DFT results

Task: estimate the HSEsol result for Ba1 Sb2 Te5 Zn1 (space group Cmcm).
Answer: volume 37.9 Å³ per atom

Q: What does DFT (r2SCAN) give for Al1 Ba1 O4 Rh1 (space group R-3m)?
A: The density is 5.41 g/cm³, the energy above competing phases is 123 meV/atom and the cohesive energy is 5.53 eV/atom.

Task: estimate the r2SCAN+rVV10 result for O5 V2 (space group Pnma).
Answer: density 3.49 g/cm³, energy above competing phases 20 meV/atom and cohesive energy 5.93 eV/atom
Measurements on O5 V2 (Pmmn) find a cohesive energy of 5.56 eV per atom. Measurements on O5 V2 (rhombic, Pmmn) find a density of 3.357 g/cm³ (291 K).

Task: estimate the DFT (r2SCAN) result for Fe1 P2 Zn1 (space group P6_3/mmc).
Answer: formation energy -0.09 eV per atom

Q: What does DFT (r2SCAN) give for MgZn2Se3 (space group Cmc21)?
A: The density is 4.54 g/cm³, the energy above competing phases is 12 meV/atom and the cohesive energy is 3.09 eV/atom.

Task: estimate the r2SCAN+rVV10 result for Bi3 Sc3 Si4 (space group P2_1/m).
Answer: magnetic moment 0.00 μB per atom

Task: estimate the r2SCAN+rVV10 result for B8 Ba4 O24 Ti3 V1 (space group R-3c).
Answer: formation energy -3.04 eV per atom

Q: What does r2SCAN+U give for AlVO3 (space group C2/c)?
A: The magnetic moment is 0.00 μB per atom.

Task: estimate the DFT (r2SCAN) result for the (10-1) surface of Co2 Ge1 Si1 (space group P2_1) (ISPIN = 1).
Answer: surface energy 1.69 J/m²

Q: What does r2SCAN+rVV10 give for CuNbCO5 (space group C2/c)?
A: The calculated least direct gap is 1.16 eV.

Task: estimate the r2SCAN+rVV10 result for Sc2SbTe5 (space group P-3m1).
Answer: magnetic moment 0.00 μB per atom

Task: estimate the r2SCANh result for PrY2H6 (space group Immm) (remark: the crystal is unstable).
Answer: energy to give off H2 2.16 eV per molecule

Task: estimate the DFT (r2SCAN) result for Al2 La1 (space group P6/mmm).
Answer: magnetic moment 0.00 μB per atom

Q: What does the learned potential PET-OMATPES, at its own relaxed structure and not DFT's give for U2ReIr3 (space group P63/mmc)?
A: The volume in a learned potential, at its own relaxed structure is 17.86 Å³ per atom, the formation energy in a learned potential, at its own relaxed structures is -0.557 eV per atom and the energy above rivals in a learned potential, at its own relaxed structures is 52 meV per atom.

Task: estimate the PBEsol+DMFT at 600 K result for Cu3 O6 Sc1 (space group Cmmm).
Answer: magnetic ions' share of the states at the poorer edge of the gap by DMFT, taken as 0 if there is no gap or a wide band sets it 0.00 %

Q: What does r2SCAN+rVV10 give for Mg2 Mo1 Se6 Sn1 (space group P-1)?
A: The volume is 23.2 Å³ per atom.